When interstitial B at the 60° dislocation with Burgers vector b = 1/2⟨110⟩ in Pt in Fm-3m, cubic (b = 1/2⟨110⟩, line direction ⟨110⟩, slip plane (111), defect spacing of 8.3 Å along the line) is calculated with DFT-PBEsol, the nearest-neighbor distance of B at the dislocation core is 2.08 angstrom, the Löwdin atomic charge of B at the dislocation core is -0.78 e, the core-centre distance of the minimum-energy site is 4.3 angstrom and the excess Voronoi cell volume at its preferred segregation site in the solute-free core is 4.4 %.